Calculated properties

* substitutional N at the O site in amorphous InGaZnO4 quenched at 3 K/ps, charge -1, as a nitride ion, with N bonded to Ga at 1.87 Å, Zn at 1.95 Å, Zn at 1.96 Å, In at 2.16 Å: r2SCAN (remark: a learned potential made the glass) wavenumber of the highest harmonic normal mode of the defect in a frozen host 673 cm-1, Bader charge on that N atom -1.55 e
* hydroxylated rutile SnO2(110), with 4.7 terminal OH and 4.7 bridging OH per nm², reaction O-H* + SnI4 → O-SnI3* + HI (first ligand exchange), 1.29 nm² cell: HSE06-D3(BJ)//r2SCAN+rVV10 (remark: not checked against measurements; includes a rearrangement after desorption; other bonds change too; sensitive to the slab's thickness) desorption energy E_des (gaseous product) -0.06 eV
* the reaction Ti(N(CH3)2)3Cp(g) + 1/2 [Al(N(CH3)2)3]2(g) + 15/2 H2(g) → TiAl(s) + 3 HN(CH3)2(g) + 3 CH3NCH2(g) + 5 CH4(g): ωB97M-V with measured sublimation enthalpies and rev-vdW-DF2's formation energy of the solid (remark: this method missed its lab check) ΔH_r at 298 K 0.57 eV
* wurtzite GaN with Ge on 12.5% of the cation sites and compensating vacancies on 4.17% of the cation sites, stress-free, one quasi-random Ga40Ge6N48 cell: PBEsol (remark: the same calculation in HSE06 missed its lab check) calculated band-gap energy (counting any defect levels) 0.79 eV
* antipolar orthorhombic (Pbca) ZrO2 with Y on 6.25% of the cation sites and compensating vacancies on 1.56% of the O sites, with the dopants filling adjacent cation planes in turn, normal to the polar phase's c axis, stress-free, Zr30Y2O63 cell: r2SCAN+rVV10 Y effective coordination number 5.9, mean bond length around Y 2.233 angstrom, Zr effective coordination number 6.8, mean bond length around Zr 2.149 angstrom, O effective coordination number 3.4, mean bond length around O 2.151 angstrom
* amorphous-phase In2O3, In atom (with a share of the trapped electrons; neighbours O at 2.11, 2.24, 2.24 and 2.27 Å; nearest metal In at 2.87 Å; 3.12 Å from the defect) at interstitial H (charge -1; as a hydroxyl; nearest metals In at 2.6 Å, In at 2.7 Å, In at 3.0 Å, In at 3.1 Å and In at 3.2 Å): LAK ΔSCF on r2SCAN geometries (remark: not checked against measurements; a learned potential made the glass; it may ionize in a larger cell; metals trap two of the electrons, and in HSE06 such forms are almost never as stable as charge +1; includes a lasting rearrangement of the glass; without the cell's charged background, about 0.2 eV higher per unit of positive charge) In 3d XPS binding energy shift vs. the mean over In atoms in the defect-free film -0.28 eV
* amorphous indium gallium zinc oxide with an atomic ratio of In:Ga:Zn = 5:1:6, In atom (bonded to 6 O; 2.77 Å from the defect) at interstitial H (charge -1; as a hydroxyl; nearest metals Zn at 2.3 Å, In at 2.6 Å, In at 2.8 Å, Zn at 2.9 Å and In at 2.9 Å): HSE06 on r2SCAN geometries (remark: such values missed their lab check, which had only other elements; a learned potential made the glass; it may ionize in a larger cell; metals trap two of the electrons, and in HSE06 such forms are almost never as stable as charge +1) ¹¹⁵In quadrupolar coupling constant C_Q 251 MHz
* Zr(NMe2)4 adsorbed on Mo(110), with half a layer of O in threefold hollows (2×1), coverage 0.89 per nm², intact: r2SCAN+rVV10 (remark: partly dissociated, with a bond stretched by over 18%) d_min(N_ads-Mo_surf) 2.29 angstrom, d_min(Zr_ads-O_surf) 2.21 angstrom, largest Zr-N bond length change upon adsorption 0.456 angstrom, largest C-N bond length change upon adsorption 0.038 angstrom
* bare W(110), reaction [C2H3O2]* + Hf(NMe2)4 → NMe2* + [C2H3O2]Hf(NMe2)3* (Hf(NMe2)4 = tetrakis(dimethylamido)hafnium) at a full inhibitor layer of acetic acid (bound by AcOH → C2H3O2* + ½ H2; 7.4 per nm²), 1.48 nm² cell, gas at 10 Pa: transition-state theory on rev-vdW-DF2//r2SCAN+rVV10 (remark: not checked against measurements; from a constrained structure, not a true saddle; the final products' energy is unknown; with estimated vibrations) log10 of the site-normalised net rate (s⁻¹) at 150 °C, parallel reactions not considered -94.0, log10 of the site-normalised net rate (s⁻¹) at 250 °C, parallel reactions not considered -77.3, log10 of the site-normalised net rate (s⁻¹) at 350 °C, parallel reactions not considered -66.0
* the gas-phase reaction Sn(OEt)4 + H2S → Sn(OEt)3(SH) + EtOH: ωB97M-V//PBE0-D3(BJ) (remark: not checked against measurements) reaction enthalpy ΔH_r at T = 298 K -33.0 kJ mol⁻¹, free energy change ΔG for the reaction at 298 K, 1 bar -42 kJ mol⁻¹, free energy change ΔG for the reaction at 500 K, 1 bar -50 kJ mol⁻¹, free energy change ΔG for the reaction at 700 K, 1 bar -59 kJ mol⁻¹
* β-Si3N4(0001) with surface densities of 6.0 NH2/nm² and 6.0 NH/nm², etch step (*N)2(*NH)SiF + H2O(g) → (*N)(*NH)SiF(OH) + *NH (H2O breaking the Si-N back bond (to *N)), surface area of 1.50 nm² per cell: ωB97M-V//r2SCAN+rVV10 with a CCSD(T) cluster correction (remark: r2SCAN+rVV10 missed its lab check on barriers; a lower path may exist) intrinsic activation energy (relative to the adsorbed reactant) 2.74 eV, E_TS − E_separated reactants 2.33 eV, reverse activation energy 1.92 eV
* monoclinic HfO2, Cu_Hf, charge 0, spin 1/2, about C1 symmetry, nucleus: O with 1 Cu at 1.86 Å and 2 Hf at 2.13 to 2.17 Å, 2.77 Å from the atom with the most spin: r2SCAN on HSE06 geometries (remark: a lower, rearranged state exists) ¹⁷O nuclear quadrupole coupling e²Qq/h -7.01 MHz, Voronoi spin population of the atom 0.030 electrons
* OH⁻-mediated Ti–O bond scission in the TiO2 model cluster TiF3-OTi(OH)3 in water, explicit solvation by 3 extra waters, 1 molar etchant, hydrolytic mechanism: LC-ωPBE-D3(BJ)/SMD//B3LYP-D4 (remark: this method missed its lab check; the metal has fewer neighbors than in many solids, so may react far more easily than its film; the metal may hold too few waters; ωB97M-V's barriers on metals are below measured ones; forms with a further bridge, which can be much lower, were left out) free energy of activation ΔG_act (25 °C, max. rise from reactants or any prior minimum) 44.7 kJ mol⁻¹, lg(k/s⁻¹) per bond from Eyring theory at 25 °C and c(etchant) = 1 mol/L 5.0
* Si(OEt)4 adsorbed on a free monolayer of h-BN, molecularly adsorbed at 0.74 per nm²: r2SCAN+rVV10 (remark: not checked against measurements) E_ad (negative values indicate attraction to the surface) -0.71 eV
* monoclinic Al8Mo3 (space group C2/m, No. 12), 0.2 at.% excess Mo, monoclinic angle β = 101°: RPBE + transition-state theory with r2SCAN vibrations (remark: the same calculation in r2SCAN missed its lab check on diffusion in compounds; a lower path may exist) diffusion activation energy Q of Al along [100] for net transport, not tracer diffusion, at 300 °C 2.51 eV, log10 of the mass-transport (non-tracer) diffusion coefficient of Al along the a axis in cm²/s at 100 °C -35.5, log10 of the mass-transport (non-tracer) diffusion coefficient of Al along the a axis in cm²/s at 300 °C -23.7, log10 of the mass-transport (non-tracer) diffusion coefficient of Al along the a axis in cm²/s at 400 °C -20.4
* 4H-SiC (space group P6_3mc, No. 186), O_i, 4H polytype, charge 0, Cs symmetry, atom: the defect's O, with 1 C and 2 Si as neighbours: r2SCAN largest eigenvalue of the on-site force-constant matrix (all other atoms held fixed) 64.8 eV/Å², middle eigenvalue of the on-site force-constant matrix with all other atoms held fixed 14.6 eV/Å², minimum principal value of the onsite force-constant tensor Φ_ii (all other atoms clamped) 3.34 eV/Å²
* gaseous ScOCl⁺, doublet, cation of: chlorooxoscandium: ωB97X-D3(BJ) mode 1 harmonic frequency (3 modes sorted low to high) 116 cm-1, mode 2 harmonic frequency (3 modes sorted low to high) 524 cm-1, mode 3 harmonic frequency (3 modes sorted low to high) 743 cm-1
* amorphous indium gallium zinc oxide with an atomic ratio of In:Ga:Zn = 1:3:2, O atom (neighbours Ga at 1.87 Å (which has 3 O), Ga at 1.88 Å (5 O), Zn at 2.26 Å (5 O), Zn at 2.37 Å (5 O); 2.94 Å from the defect) at an O vacancy holding one H (charge 0; as H on metal; the missing O was bonded to 1 In and 2 Ga; nearest metals Ga at 1.6 Å, Ga at 1.9 Å, In at 2.5 Å, Zn at 3.3 Å and In at 3.5 Å): HSE06 on r2SCAN geometries (remark: not checked against measurements; a learned potential made the glass; it may ionize in a larger cell; this form is never the stable one in HSE06) A_iso(¹⁷O) -75.4 MHz, principal value of A(¹⁷O) with the smallest magnitude -67.8 MHz, ¹⁷O hyperfine tensor eigenvalue of second-largest magnitude -68.4 MHz, largest-magnitude ¹⁷O A-tensor principal component -90.0 MHz
* single Li atom on free-standing monolayer 1H-MoS2 with a single Mo vacancy: rev-vdW-DF2 on r2SCAN+rVV10 geometries (remark: not checked against measurements; a trap on the path costs more to leave; leaving the opening costs more) trans-sheet penetration energy barrier measured from the as-landed position 0.01 eV
* the reaction Ir(MeCp)* → Ir* + (MeCp)* on Ir(111): RPBE//rev-vdW-DF2 (remark: DFT didn't follow the whole path) activation barrier relative to the adsorbed reactant 2.04 eV
* α-quartz SiO2 (space group P3221), C on O's site next to C on O's site, charge +1, spin 1/2, about C1 symmetry, nucleus: O with 2 Si at 1.57 to 1.64 Å, 2.98 Å from the atom with the most spin: PBEsol on HSE06 geometries (remark: this charge is never the stable one) isotropic hyperfine interaction with the oxygen-17 nucleus -2.71 MHz, b(¹⁷O) in A∥ = a + 2b -6.60 MHz, ¹⁷O nuclear quadrupole coupling e²Qq/h -4.90 MHz, Voronoi spin population of the atom 0.037 electrons
* reaction SiC* → C* + Si* on Al-terminated θ-CuAl2(001): harmonic transition-state theory on r2SCAN+rVV10//rev-vdW-DF2 (remark: the same calculation in rev-vdW-DF2 missed its lab check on barriers; the saddle has no imaginary mode on a rigid slab) log₁₀ of the forward rate constant k_f (s⁻¹) at 200 °C 6.3, log₁₀ of the forward rate constant k_f (s⁻¹) at 300 °C 7.4, log₁₀ of the forward rate constant k_f (s⁻¹) at 400 °C 8.2, log10 of the reverse rate constant in s⁻¹ at 300 °C, per site at unit coverages 4.0
* gas-phase dissociative ionization e⁻ + IrCp(C2Me2) → IrCp⁺ + MeC≡CMe + 2 e⁻, C2Me2: 2-butyne: PBE0-D3(BJ)//ωB97X-D3(BJ) (remark: not checked against measurements) thermodynamic threshold (T = 0 K) 10.90 eV
* pair of neutral K and V atoms in vacuum, lowest state found, E_int/V_nn, with V_nn the nuclear repulsion energy: scalar-relativistic r2SCAN (remark: not checked against measurements; r2SCAN's free V atom has a configuration that isn't the lowest in CCSD(T)) screening function of the repulsive pair potential at 1.4 Å 0.00356, screening function of the repulsive pair potential at 1.5 Å 0.00254, screening function of the repulsive pair potential at 1.6 Å 0.00180, screening function of the repulsive pair potential at 1.8 Å 0.000921, screening function of the repulsive pair potential at 2 Å 0.000478, screening function of the repulsive pair potential at 2.2 Å 0.000233